At the OFR2 level, Bi substituting for Te (site 2 of 3) in Ba2GaTe4 (P21/m) (1 in 16) (remark: doubtful: the k-mesh, or the interpolation on it, may be too coarse) shows an electronic DOS in a window of about ±0.4 eV centered on the Fermi energy of 0.284 states/eV per atom. According to SCAN+rVV10, a neutral aluminum vacancy defect (Vac(Al)) in Al2Se5 (C2/m) (42-atom host supercell) (remark: doubtful: the moment doesn't fit the electron count, so bands are partly filled on this k-mesh) has a computed largest spacing between adjacent energy levels near the Fermi level of 1.378 eV and a computed ε(lowest unoccupied) − ε(highest occupied) of 0.000 eV. At the r2SCAN level, a substitutional rhenium impurity at the tin site in RhSn2 (I4/mcm) (1 out of 16) shows a substitution energy of 3.07 eV. At the MS-B86bl level, a Sn2OFBr(110) slab (Cmme) (d_slab = 10.3 Å) shows an electron affinity of 2.95 eV. According to LDA, an ordered AlP0.4As0.6(100) slab (C2) (d_slab = 17.7 Å) (remark: doubtful: it includes the strain energy of another functional's geometry) has an E_surf of 1.65 J m⁻². According to r2SCAN, a neutral tin vacancy defect (Vac(Sn)) in Nb5GaSn2 (C2/c) (vs. pure elements, 32 atoms/cell) has an E_form of 3.37 eV. According to LDA, TiWNiCu (P4mm) has a maximum atom-resolved spin moment of 0.000 μB. According to r2SCAN, manganese substituting for zirconium (Mn(Zr)) in rock-salt zirconium monocarbide (1 in every 16 substituted) has an electronic DOS in a window of about ±0.4 eV centered on the Fermi energy of 0.139 states/eV per atom, a spin polarization ratio near the Fermi energy of 3.70 %, a M_tot per cell of 2.842 μB and a maximum atom-resolved spin moment of 3.065 μB. According to r²SCAN+SOC, a neutral V-on-Al antisite (site 2 of 2) in V12Al3Ge (Pmmm) (32-atom cell) has an electronic DOS in a window of about ±0.4 eV centered on the Fermi energy of 1.213 states/eV per atom. According to r2SCAN, an Ag2CuSn(100) slab (Pmmn) (d_slab = 6.9 Å) has a work function of 4.53 eV. At the PBEsol level, an In4SnTe5(100) slab (I4/mmm) (d_slab = 6.6 Å) shows an E_surf of 0.41 J m⁻². At the HSE03 level, a neutral scandium vacancy defect (Vac(Sc)) (14-fold site) in Sc4Zn3Al (R-3m) (32-atom host supercell) shows an electronic DOS in a window of about ±0.4 eV centered on the Fermi energy of 0.595 states/eV per atom. According to PET-OMAD-S (machine-learned potential), a 2D form of 1T-niobium ditelluride (P-3m1) (layer count 1) (remark: doubtful: it includes the strain energy of another functional's geometry) has a ΔHf of -0.39 eV atom⁻¹. According to DD-RSH-CAM, Cu substituting for Cd in CdHgZn2S4 (Pm) (1 in 4) has a computed ε(lowest unoccupied) − ε(highest occupied) of 2.396 eV, a M_tot per cell of 1 μB and a maximum atom-resolved spin moment of 0.828 μB. According to GAM, a neutral Y vacancy (3-fold site) in Y8CTe3S3 (R-3m) (30-atom cell) has an electronic DOS in a window of about ±0.4 eV centered on the Fermi energy of 0.530 states/eV per atom. At the MACE-MPA-0 (machine-learned potential) level, a Cs5AuBr4(001) slab (I4/mmm) (d_slab = 18.0 Å) shows an E_surf of 0.08 J m⁻².